Calculated properties

## amorphous gallium zinc oxide with an atomic Ga:Zn ratio of 5:1, O atom (bonded to 3 Ga; 3.73 Å from the defect) at interstitial H (charge +1; as a hydroxyl; nearest metals Ga at 2.4 Å, Zn at 2.5 Å, Zn at 2.5 Å, Ga at 2.6 Å and Ga at 2.8 Å)
LAK on r²SCAN geometries results
remark: such values missed their lab check; a learned potential made the glass
quadrupole coupling C_Q of ¹⁷O: 4.87 MHz

## gaseous Si(iBu)Cl2, name: dichloro(isobutyl)silicon
G0W0@ωB97X-D3(BJ)//ωB97X-D3(BJ) results
remark: not checked against measurements
binding energy of occupied level 19 (counted from the highest, with levels of like energy grouped): 19.2 eV
binding energy of occupied level 20 (counted from the highest, with levels of like energy grouped): 22.5 eV
binding energy of occupied level 21 (counted from the highest, with levels of like energy grouped): 25.2 eV
binding energy of occupied level 22 (counted from the highest, with levels of like energy grouped): 25.5 eV
binding energy of occupied level 23 (counted from the highest, with levels of like energy grouped): 25.8 eV

## (100) surface of LiF, ligand transfer F* + NbCl5 → Cl* + NbFCl4, which hands Cl to a top Li atom (originally bonded to 5 F), in-plane supercell area: 1.18 nm2
r²SCAN+rVV10 results
remark: this method missed its lab check on barriers; a higher saddle may lie on the way; a lower path may exist
activation barrier (from the adsorbed state): 0.82 eV
transition-state energy (relative to the separated reactants): -0.44 eV
reverse barrier (from the adsorbed products): 0.57 eV
overall barrier (largest rise from any state to a later one, desorption included): 1.31 eV

## a-GeSe2, reaction Se-Se + H2 → Se-H + H-Se of one molecule with one Se-Se bond, at one 2.31 Å bond picked for a low transition state and for a low product, with the attacked Se bonded to 1 Se and 1 Ge, and the leaving Se to 1 Se and 1 Ge at an angle of 100° to the bond
r²SCAN+rVV10 results
remark: not checked against measurements; a learned potential made the glass
energy of the molecule beside the bond before it reacts (relative to the free gas and the empty glass): -0.10 eV

## hcp Co (P63/mmc), Au on Co's site next to a vacancy of Co, in the lowest form on its migration path
RPBE results
remark: a rival form or path lies close; this method missed its lab check
relaxation volume: 4.2 Å³

## the reaction CH3CH2OH* → CH2CH2OH* + H* on Ru(0001) precovered with 2.5 acac per nm², 1.59 nm² cell, acac: acetylacetonate
r²SCAN+rVV10//rev-vdW-DF2 results
remark: the same calculation in rev-vdW-DF2 missed its lab check on clean surfaces' barriers; the clean surface's cell may differ in width
energy of the transition state less that on the clean surface, both relative to the gas: 0.10 eV

## β-phase Si3N4 (0001) surface with areal densities of 6.0 NH2/nm² and 6.0 NH/nm², band of the N-H stretch of hydrogen-bonded NH2 bonded to Hf and Si (one mode per cell) at the reacting site after the step N-H* + HfBr4 → N-HfBr3* + HBr, slab model with a cell area of 1.5 nm²
r²SCAN+rVV10 results
remark: the product may have lower forms
mean length of the stretching bonds: 1.033 Å
Cartesian force constant between the bond's two atoms (along the bond): 33.8 eV/Å²
hydrogen-bond length from H to N: 2.05 Å

## amorphous Ru50Ti50 with one Ti atom replaced by Na, mean value over the sites sampled
PBEsol on r²SCAN geometries results
remark: not checked against measurements; a learned potential made the glass; other atoms move most in some hops; some hops don't start from their lowest state; only 1 site gave a value; sites were chosen for an easy hop of the host's atom
barrier to hop into a neighbouring Ti vacancy: 0.07 eV

## amorphous indium gallium zinc oxide with an atomic ratio of In:Ga:Zn = 1:3:2, O atom (bonded to 2 Ga and 1 Zn; 3.52 Å from the defect) at an O vacancy (charge 0; the missing O was bonded to 2 Ga and 2 Zn; nearest metals Zn at 1.5 Å, Ga at 1.5 Å, Zn at 2.3 Å, Ga at 2.3 Å and Ga at 3.5 Å)
DFT-r2SCAN results
remark: not checked against measurements; a learned potential made the glass; with the core hole its sign may differ
initial-state O 1s binding-energy shift (relative to its element's mean in the defect-free film): 0.20 eV
initial-state O 1s binding-energy shift (relative to the same atom without the defect): -0.04 eV

## gas-phase ion-pair formation e⁻ + Si(SiMe3)F3 → Si(SiMe3)F2⁺ + F⁻ + e⁻
CCSD(T)//ωB97X-D3(BJ) results
remark: not checked against measurements
thermochemical threshold energy at 0 K: 10.33 eV

## gaseous PdBr2, name: palladium dibromide
binary-encounter-Bethe (BEB) theory on G0W0 levels//ωB97X-D3(BJ) results
remark: not checked against measurements
peak total electron-impact ionization cross section: 14.6 Å²
electron energy at the peak of the ionization cross section: 70 eV

## aqueous Al-N scission with HCl as the etching species (Al(NH2)2(NH3)-NHAl(NH2)2(NH3) cluster for AlN), explicit solvation by 3 extra waters, 1 molar etchant in preassociated form, direct channel, not via an adduct
PBE0-D3(BJ)/SMD//B3LYP-D4 results
remark: this method missed its lab check; includes the metal's uptake of water; the metal may hold too few waters; forms with a further bridge, which can be much lower, were left out
Gibbs energy of the reactant complex relative to the separated reactants (25 °C): -303.9 kJ/mol
Gibbs energy of the transition state relative to the separated reactants (Al-Cl forms and Al-N breaks, 25 °C): -196.7 kJ/mol
Gibbs energy of the product complex relative to the separated reactants (25 °C): -259.4 kJ/mol

## (101) face of alpha-cristobalite SiO2 carrying 4.9 hydroxyls per square nanometre as single silanols, C atom (in a molecule with no bond to the surface; bonded to 3 H and C; one of 3 alike) of intact adsorbed PEt3, adsorbed at an areal density of 0.61/nm²
r²SCAN ΔSCF on r²SCAN+rVV10 geometries results
remark: not checked against measurements
core-level C 1s binding-energy shift (relative to C bonded to 3 H and C in gaseous PEt3): -0.17 eV
initial-state part of the C 1s shift (relative to C bonded to 3 H and C in gaseous PEt3): 0.52 eV
final-state (screening) part of the C 1s shift (relative to C bonded to 3 H and C in gaseous PEt3): -0.69 eV

## dissociation of adsorbed Ni(CH2CHCH2)2 into adsorbed Ni(CH2CHCH2)(CH2CHCH) and H on Ni/Si-terminated NiSi(111) with 7.8 preadsorbed Ni atoms per nm², periodic surface cell of 1.16 square nanometres
r²SCAN+rVV10//rev-vdW-DF2 results
remark: the same calculation in rev-vdW-DF2 missed its lab check on clean surfaces' barriers; the barrier may be far too high, as the path may not begin at the reactant's lowest pose; a lower path, on which other bonds change too, may exist; it binds differently on the clean surface
energy of the transition state less that on the clean surface, both relative to the gas: -1.05 eV

## layered hexagonal phase of ZnS with a magnesium cation fraction of 33.3%, constrained to stay flat, relaxed lattice parameters and positions (zero stress), one Zn32Mg16S48 SQS, no configurational averaging
HSE06 on r²SCAN+rVV10 geometries results
remark: this method missed its lab check
theoretical band gap (counting any defect levels): 2.76 eV

## Ti3SiC2 (P63/mmc), Cd on C's site
RPBE on r²SCAN geometries results
remark: not checked against measurements
solution energy (against bulk Cd and diamond): 7.15 eV

## non-polar orthorhombic HfO2 (space group Pbcn) co-doped with 6.25 cat.% Ba and 12.5 cat.% Ta, relaxed lattice parameters and positions (zero stress), one Hf26Ta4Ba2O64 SQS, no configurational averaging
HSE06 on r²SCAN+rVV10 geometries results
remark: not checked against measurements
energy relative to the polar Pca21 phase: -67.6 meV per formula unit

## Al (Fm-3m), F atom adsorption on the (111) surface, unreconstructed stepped (332) surface with 13.1 Å wide terraces separated by close-packed, {111}-microfaceted B steps, one F every 8.5 Å along the step direction
DFT-PBEsol results
remark: the same calculation in r2SCAN+rVV10 missed its lab check
binding energy to the step (from its best terrace site to its best step site, positive if it gathers at steps): 0.38 eV
change in the step energy per length (on moving the F from the terrace to the step): -45 meV/Å
log10 of the ratio of its best step site's occupancy to its best terrace site's (dilute Boltzmann estimate at 25 °C): 6.5
log10 of the ratio of its best step site's occupancy to its best terrace site's (dilute Boltzmann estimate at 200 °C): 4.1
log10 of the ratio of its best step site's occupancy to its best terrace site's (dilute Boltzmann estimate at 400 °C): 2.9

## protonolysis reaction AlF2I(g) + HI(g) → AlFI2(g) + HF(g)
ωB97X-D3(BJ) results
activation entropy at 298 K and 1 bar (from separated reactants, singlet path): -140.9 J/(mol K)
zero-point contribution to the activation enthalpy (from separated reactants, singlet path): 0.1 kJ/mol

## splitting of adsorbed Al(C2H5)2Cp into adsorbed Al(C2H5)2 and adsorbed cyclopentadienyl on Al/Sc-terminated Al3Sc(111)
harmonic transition-state theory on rev-vdW-DF2 results
remark: this method missed its lab check on barriers; an adsorbate's ring lies on the surface, and has nearly left its metal
log10 of the forward rate constant in s⁻¹ (200 °C): 11.4
log10 of the forward rate constant in s⁻¹ (300 °C): 11.8
log10 of the forward rate constant in s⁻¹ (400 °C): 12.0

## a 3-atom Fe cluster on Si(111), with one H on each top Si atom, lowest form found, including any reaction with the surface
DFT-PBEsol results
remark: the same calculation in r2SCAN+rVV10 missed its lab check; an atom lies within the surface; the lowest form lies wholly beneath the top layer; it reacts with the surface, and a lower structure may well be missing
binding energy per atom against isolated adatoms (positive if bound): 0.33 eV
energy per atom relative to the bulk metal: 0.98 eV
binding energy per atom against free atoms (positive if bound): 4.68 eV

## HfO4Si (I41/amd), B dopant on a Si site complexed with a P dopant on a Si site (B_Si–P_Si), charge 0, Cs symmetry, local vibrational mode: the 2nd highest of 6, mostly of atoms other than the defect's P and B, in a phonon gap
PBEsol at r²SCAN's lattice results
remark: its lab check passed, but had no case like this
harmonic wavenumber: 840 cm-1

## Ni(CO)4(ads) on NiAl(110) with Al/Ni termination
optB88-vdW//rev-vdW-DF2 results
remark: the same calculation in rev-vdW-DF2 missed its lab check on binding energies
harmonic free energy of adsorption at 10 Pa (200 °C): -0.35 eV
harmonic free energy of adsorption at 10 Pa (300 °C): -0.08 eV
harmonic free energy of adsorption at 10 Pa (400 °C): 0.18 eV

## Hi⁺ bound to O at the 180° DW on (110) in t-PbTiO3, pseudomorphic to SrTiO3, q = +1, defect coordinates (0.5, 0.5, 0) referred to the non-polar parent structure, defect coverage of one per 91 Å² of wall
r²SCAN+rVV10 results
remark: not checked against measurements
barrier for the same area of wall without the defect: 0.339 eV

## Pca2₁ ZrO2 with 6.25% Nd on cation sites, compensated by vacancies on 1.56% of O sites, Zr30Nd2O63 SQS (one configuration), (001) film strained biaxially by 0%, collective polarization reversal, anions crossing the cation planes, Pbcm-mediated
r²SCAN+rVV10 results
remark: this method missed its lab check; real films switch at far lower fields
intrinsic coercive field from the path's steepest slope (forward): 14.6 MV/cm
intrinsic coercive field from the path's steepest slope (backward): 14.0 MV/cm

## amorphous indium gallium zinc oxide with an atomic ratio of In:Ga:Zn = 3:1:2, O atom (bonded to 2 In and 2 Zn; 3.50 Å from the defect) at an O vacancy (charge +2; the missing O was bonded to 3 In; nearest metals In at 2.5 Å, In at 2.6 Å, In at 3.0 Å, Zn at 3.2 Å and Zn at 3.4 Å)
LAK on r²SCAN geometries results
remark: such values missed their lab check; a learned potential made the glass
quadrupole coupling C_Q of ¹⁷O: 3.92 MHz

## bare α-Al2O3(0001), C atom (bonded to 3 H and B; C-B 1.62 Å) of intact adsorbed BMe3, coverage 0.73 per nm²
PBEsol ΔSCF on r²SCAN+rVV10 geometries results
remark: its lab check passed, but had no case like this
core-level C 1s binding energy (from the vacuum level of the adsorbate-free surface, calibrated to one measured line): 288.54 eV

## BN (F-43m), recoiling B atom, bonded to 4 N, 184-atom cell at 0 K, kicked along [0.27 -0.77 1], 48° from pointing at a bonded neighbour, on a line that passes 0.6 Å from the B atom 2.5 Å ahead, one trajectory after a recoil of 117 eV
HSE06 on r²SCAN geometries results
remark: not checked against measurements
energy stored in the relaxed damage: 15.84 eV

## bare cubic TaN(100), distorted, surface Ta atom (bonded to 5 N, and to C of the adsorbate; 0.6 Å below the adsorbate-free surface's top heavy atom) beside intact adsorbed AlMe2Cl, coverage 0.65 per nm²
RPBE ΔSCF on r²SCAN+rVV10 geometries results
remark: its lab check passed, but had no case like this; the thin slab distorts; the surface is metastable, as it has a lower form; the slab is probably too thin, so it may be 0.4 eV off; its calibration, in a metal, may not carry over
core-level Ta 4f7/2 binding energy (from the Fermi level, calibrated to one measured line): 23.74 eV

## polar o-ZrO2 co-doped on the cation sublattice with Ge (6.25%) and Ti (6.25%), unstressed, one Zr28Ge2Ti2O64 SQS, uniform polarization inversion, polar → tetragonal → reversed polar
r²SCAN+rVV10 results
remark: the polar phase is strongly distorted
mean travel of the anions relative to the cations: 0.389 Å
effective charge of an anion over its travel: -1.93 e

## MoSi2 (I4/mmm), vacancy-mediated migration of Ga, substituting for Si, as a complex with a vacant Si site
optB86b-vdW on r²SCAN geometries results
remark: not checked against measurements; may not be converged with the cell's size
solute-vacancy binding energy (positive if they attract): -0.12 eV

## amorphous In-Ga-Zn oxide (In:Ga:Zn = 2:3:1), Ga atom (bonded to 4 O; 3.81 Å from the defect) at interstitial H (charge +1; as a hydroxyl; nearest metals Ga at 2.4 Å, In at 2.5 Å, Ga at 2.5 Å, Ga at 2.8 Å and Ga at 3.0 Å)
DFT-r2SCAN results
remark: such values missed their lab check; a learned potential made the glass; includes a lasting rearrangement of the glass
quadrupole coupling C_Q of ⁷¹Ga: -12.3 MHz
field-gradient asymmetry η: 0.18